DFT results

GGA-PBEsol predicts that tetragonal PdPtNi2GeTi in P4mm (remark: doubtful: the average over energy may be far from the value at the Fermi level itself, and can even change the other way) has a density of states within about 0.4 eV of the Fermi level of 0.471 states/eV per atom. r2SCAN+rVV10 gives the Mn(Pt) defect (site 3 of 3) in orthorhombic Pt5Pd2Zn in Pbam (with 10% manganese) a density of states within about 0.4 eV of the Fermi level of 0.877 states/eV per atom, a spin polarisation near the Fermi level of 0.08 %, a net spin moment of the cell of 5.383 μB and a largest spin moment on one atom of 4.160 μB. HSEsol predicts that the Ta(Zr) defect in tetragonal ZrIr2In in P4/mmm (1 in every 8 substituted) has a density of states within about 0.4 eV of the Fermi level of 0.270 states/eV per atom. HSE06 gives the Re(Au) defect in hexagonal NbAu2 in P6/mmm (with 5.56% rhenium) a density of states within about 0.4 eV of the Fermi level of 0.354 states/eV per atom. MS1 predicts that tetragonal IrCu2Al9 in P4/mmm has a density of states within about 0.4 eV of the Fermi level of 0.331 states/eV per atom. GGA-PBEsol gives the Ge(B) defect (site 2 of 6) in rhombohedral AlB6N4P3 in R3m (with 5.56% germanium) a density of states within about 0.4 eV of the Fermi level of 0.081 states/eV per atom. r2SCAN+SOC gives As substituting for Ti in Ti2C in Fd-3m (1 in 32) a density of states within about 0.4 eV of the Fermi level of 0.552 states/eV per atom. HSE06 predicts that the Na(Zr) defect (next to 12 Al, 3 Y and 1 Zr) in trigonal YZr3Al8 in P3m1 (1 in every 9 substituted) has a density of states within about 0.4 eV of the Fermi level of 0.261 states/eV per atom. HSEsol gives trigonal ZrMoS2Te2 in P3m1 a density of states within about 0.4 eV of the Fermi level of 0.215 states/eV per atom. r²SCAN gives hexagonal TaZn2 in P6_3/mmc (remark: doubtful: the average over energy may be far from the value at the Fermi level itself, and can even change the other way) a density of states within about 0.4 eV of the Fermi level of 0.531 states/eV per atom. r²SCAN predicts that rhombohedral ZnCuSn2O6 in R3 has a density of states within about 0.4 eV of the Fermi level of 0.260 states/eV per atom, a spin polarisation near the Fermi level of -99.95 % and a largest spin moment on one atom of 0.673 μB. r²SCAN gives the W(V) defect in tetragonal VCuAl in P4/nmm (1 in every 8 substituted) a density of states within about 0.4 eV of the Fermi level of 0.488 states/eV per atom.